First-principles data

Task: estimate the r2SCAN result for cubic perovskite MnO3Sr.
Answer: ρ_calc 5.81 g/cm^3, decomposition energy ΔEd (compound minus competing phases) 38 meV/atom and cohesive energy Ec 5.30 eV per atom